Calculated properties

We ran HSE12s on a (101) slab of rubidium manganese phosphide (RbMnP) (P4/nmm) (thickness t = 14.5 Å) and found that its computed electronic band gap is 0.0 eV.
We ran HSE06 hybrid DFT on a (11-20) slab of HgSnBi2 intermetallic (R-3m) (thickness t = 6.6 Å) (remark: doubtful: it includes the strain energy of another functional's geometry) and found that its specific surface energy is 0.3 J/m^2.
When IrPTe (010) (Pca2_1) (thickness t = 6.1 Å) is calculated with evGW0@r2SCAN, the computed electronic band gap is 1.7 eV.
When the (11-20) surface of La2AuZnSi2 (P-6m2) (8.5 Å film) is calculated with HSE06 hybrid DFT, the E_vac − EF is 3.5 eV.
When TiMnFeAl intermetallic (F-43m) is calculated with r2SCAN+rVV10 (remark: doubtful), the near-Fermi-level density of states (DOS, window half-width ≈ 0.4 eV) is 0.560 states/eV per atom, the spin polarization around the Fermi energy is -7.62 % and the largest local magnetic moment (spin contribution) is 3.313 Bohr magnetons.
We ran DFT (PBEsol) on Fe2La3N3P2 (100) (I4/mmm) (thickness t = 7.5 Å) and found that its E_vac − EF is 2.9 eV.
We ran GAM on Be2Ge2PSbAs2 (C2) and found that its incompressibility is 61 GPa.
When a (10-10) slab of lead cadmium selenide (Pb2CdSe3) (P-3m1) (thickness t = 3.6 Å) is calculated with PET-OMat-S (machine-learned potential), the specific surface energy is 0.3 J/m^2.
When W3Ir2Ni intermetallic (Amm2) is calculated with BEEF-vdW, the near-Fermi-level density of states (DOS, window half-width ≈ 0.4 eV) is 0.745 states/eV per atom.
We ran TM on neutral B in an interstitial position in lanthanum yttrium indium oxide (LaY2InO) (P4/mmm) (30-atom supercell) and found that its near-Fermi-level density of states (DOS, window half-width ≈ 0.4 eV) is 0.611 states/eV per atom.
We ran DFT (PBEsol) on a (100) slab of strontium copper silicide (SrCu2Si2) (I4/mmm) (thickness t = 6.2 Å) (remark: doubtful) and found that its near-Fermi-level density of states (DOS, window half-width ≈ 0.2 eV) is 0.478 states/eV per atom.
When a neutral missing Te atom (5-fold site) in calcium lanthanum telluride (Ca6LaTe8) (I4/mmm) (vs. pure elements, 30 atoms/cell) is calculated with DFT (PBEsol), the defect formation enthalpy ΔHf is 1.1 eV.